crystal; space group; system; functional; volume per atom [Å^3/atom]
ordered In0.5Ga0.5P0.5As0.5; Pc; P1 order with 50% unlike pairs; MACE-MPA-0 (machine-learned potential); 25.0
TaPtS4; P2/m; -; PBE+D3(BJ); 19.1
ordered In0.6Ga0.4P; R3m; -0.75% uniaxial strain along [11-20]; GFN1-xTB (tight binding); 24.5
tin(IV) sulfide; Fd-3m; -1.6% uniaxial strain along [111]; GGA-PBEsol; 22.9